Computed values

Compound; System; Method; Result
gaseous In2(mmp)2(Me)4; from the crystal with space group P21/c, 2 formula units per primitive cell; rev-vdW-DF2; "dipole moment magnitude 0.97 D; average indium–oxygen bond length 2.216 Å; average indium–carbon bond length 2.170 Å"
gaseous GaF3(SMe2); -; PBE0-D3(BJ); "permanent electric dipole moment 6.62 D; HOMO level -8.86 eV; computed energy difference between the LUMO and the HOMO 8.01 eV; zero-point vibrational energy 220.9 kJ/mol; molar entropy under standard conditions of pressure, 298 K 429 J/(mol K); harmonic wavenumber of the most intense infrared absorption 676 1/cm"
gaseous Al(CH2tBu)Cl2; -; PBE0-D3(BJ); "permanent electric dipole moment 2.73 D; HOMO level -8.17 eV; computed energy difference between the LUMO and the HOMO 7.35 eV; zero-point vibrational energy 399.6 kJ/mol; molar entropy under standard conditions of pressure, 298 K 441 J/(mol K); harmonic wavenumber of the most intense infrared absorption 567 1/cm"
gaseous Mo(OSi(OSiH3)3)(NH2)Cl4; -; ωB97X-D3(BJ); magnitude of the dipole moment 4.80 D
gaseous GaHBr; name: bromohydridogallium; ωB97M-V without VV10//ωB97X-D3(BJ); permanent electric dipole moment 1.99 D
gaseous NbH5; name: niobium pentahydride; ωB97M-V without VV10//ωB97X-D3(BJ); permanent electric dipole moment 1.74 D
gaseous RhH(SiHCl2)Cl(CO); -; ωB97X-D3(BJ); magnitude of the dipole moment 2.65 D
pair of neutral Cr and Tc atoms in vacuum; lowest electronic state found, positive if the Tc end is positive; scalar-relativistic r²SCAN; "dipole moment at R = 0.25 Å 1.20 D; dipole moment at R = 0.3 Å 2.49 D; dipole moment at R = 0.35 Å 1.44 D; dipole moment at R = 0.4 Å -0.15 D; dipole moment at R = 0.45 Å -1.70 D; dipole moment at R = 0.5 Å 0.90 D"
gaseous 1,3-C4F6; name: hexafluoro-1,3-butadiene; ωB97M-V without VV10//ωB97X-D3(BJ); "permanent electric dipole moment 0.91 D; α_iso (static, electronic) 8.26 Å³"
gaseous Al(CH2SiMe3)3 (CH2SiMe3 has SMILES C[Si](C)(C)[CH2-]); from the crystal with space group P-1, 2 formula units per primitive cell, hypothetical packing copied from the In analogue; rev-vdW-DF2; "dipole moment magnitude 0.23 D; average aluminum–carbon bond length 1.962 Å"
gaseous CH3CHOH; -; ωB97X-D3(BJ); magnitude of the dipole moment 1.37 D
gaseous Pt(O2CH); name: (formato)platinum; ωB97M-V without VV10//ωB97X-D3(BJ); permanent electric dipole moment 1.52 D
gaseous AlEt3(NH3); -; PBE0-D3(BJ); "permanent electric dipole moment 4.06 D; HOMO level -6.30 eV; computed energy difference between the LUMO and the HOMO 5.48 eV; zero-point vibrational energy 609.0 kJ/mol; molar entropy under standard conditions of pressure, 298 K 488 J/(mol K); harmonic wavenumber of the most intense infrared absorption 684 1/cm"
gaseous SbH2(SiH3); name: dihydrido(silyl)antimony; ωB97M-V without VV10//ωB97X-D3(BJ); permanent electric dipole moment 0.14 D
pair of neutral Mn and Lu atoms in vacuum; lowest electronic state found, positive if the Lu end is positive; scalar-relativistic r²SCAN; "dipole moment at R = 0.3 Å -0.63 D; dipole moment at R = 0.35 Å 1.83 D; dipole moment at R = 0.4 Å 1.35 D; dipole moment at R = 0.45 Å -2.00 D; dipole moment at R = 0.5 Å -3.08 D; dipole moment at R = 0.6 Å -3.70 D"
gaseous AuMe(PF3); -; PBE0-D3(BJ); "permanent electric dipole moment 1.45 D; HOMO level -7.40 eV; computed energy difference between the LUMO and the HOMO 6.04 eV; zero-point vibrational energy 121.2 kJ/mol; molar entropy under standard conditions of pressure, 298 K 380 J/(mol K); harmonic wavenumber of the most intense infrared absorption 915 1/cm"